Within transition-state theory on r2SCAN+rVV10, the reaction Si2H6(g) → SiH3* + SiH3* (dissociative adsorption) at neighbouring atoms of two dimers in one row (bare Ge and bare Ge) on otherwise H-covered Si(001)-2×1 (2.36 nm² cell) (remark: this method missed its lab check on barriers) is found to have a log10 of the gas-surface reaction rate in s⁻¹ per free site at a reactant gas pressure of 1 Torr and 400 °C of 1.8, a log10 of the gas-surface reaction rate in s⁻¹ per free site at a reactant gas pressure of 1 Torr and 600 °C of 1.8, a log10 of the gas-surface reaction rate in s⁻¹ per free site at a reactant gas pressure of 1 Torr and 800 °C of 1.8, a log10 of the gas-surface reaction rate in s⁻¹ per free site at a reactant gas pressure of 1 Torr and 1000 °C of 1.9, a log10 of the rate coefficient in s⁻¹ for crossing the barrier out of the adsorbed state at 400 °C of 9.1 and a log10 of the rate coefficient in s⁻¹ for crossing the barrier out of the adsorbed state at 600 °C of 9.6.
The etch step (*O)3Si(OH) + HF(g) → (*O)2SiF(OH) + *OH (HF breaking the Si-O back bond, with a neighbouring group of the surface as the proton's relay) on a-SiO₂ surface, OH coverage 4.1 nm⁻² (one Si at the site coordinated before the step to O at 1.59, 1.61, 1.64 and 1.65 Å, 1.45 nm² simulation cell) was studied in transition-state theory on ωB97M-V//r2SCAN+rVV10 with a CCSD(T) cluster correction (remark: r2SCAN+rVV10 missed its lab check on barriers; one patch of a glass that a learned potential made; one site of one small amorphous model; the surface is metastable, as it has a lower form), where its log10 of the rate of passing over the activation barrier in s⁻¹ per available site, gas reactant at 1 Torr, 250 °C equals -2.5, its log10 of the rate of passing over the activation barrier in s⁻¹ per available site, gas reactant at 1 Torr, 600 °C equals -0.7, its log10 of the unimolecular rate constant in s⁻¹ at 25 °C, adsorbed state to transition state equals -7.0, its log10 of the unimolecular rate constant in s⁻¹ at 250 °C, adsorbed state to transition state equals 1.0 and its log10 of the unimolecular rate constant in s⁻¹ at 600 °C, adsorbed state to transition state equals 5.2.
The reaction AsH3(g) + H* → AsH2* + H2(g) (exchange with a surface group; the two bonds swap partners) at a surface Si atom on H-covered Si(111) (1.15 nm² cell) was studied in transition-state theory on rev-vdW-DF2//r2SCAN+rVV10 (remark: not checked against measurements), where its log10 of the pseudo-first-order rate constant (s⁻¹) for reaction of a free site with the gas at 1 Torr and 400 °C equals -9.3, its log10 of the pseudo-first-order rate constant (s⁻¹) for reaction of a free site with the gas at 1 Torr and 600 °C equals -6.3, its log10 of the pseudo-first-order rate constant (s⁻¹) for reaction of a free site with the gas at 1 Torr and 800 °C equals -4.4 and its log10 of the pseudo-first-order rate constant (s⁻¹) for reaction of a free site with the gas at 1 Torr and 1000 °C equals -3.1.
Within transition-state theory on HSE06-D3(BJ)//r2SCAN+rVV10 with a ωB97M-V cluster correction, the etch step (*N)HfF3 + H2O(g) → *NH + HfF3(OH)(g) (H2O breaking the last Hf-N back bond; once the site has reacted with 2 HF; Hf in place of the reacting Si atom; the site also has a dative bond to *NH2) on β-Si₃N₄(0001) with surface group densities of 6.0 nm⁻² for NH₂ and 6.0 nm⁻² for NH (1.50 nm² surface cell) (remark: r2SCAN+rVV10 missed its lab check on barriers; the products lie above the transition state) is found to have a log₁₀[r(1 Torr, 25 °C)/s⁻¹] for reaction from the gas phase (r per free site) of -3.0, a log₁₀[r(1 Torr, 250 °C)/s⁻¹] for reaction from the gas phase (r per free site) of -1.3, a log₁₀[r(1 Torr, 600 °C)/s⁻¹] for reaction from the gas phase (r per free site) of -0.2, a common logarithm of the rate coefficient in s⁻¹ for crossing the barrier from the adsorbed state at 25 °C of 1.2, a common logarithm of the rate coefficient in s⁻¹ for crossing the barrier from the adsorbed state at 250 °C of 5.9 and a common logarithm of the rate coefficient in s⁻¹ for crossing the barrier from the adsorbed state at 600 °C of 8.4.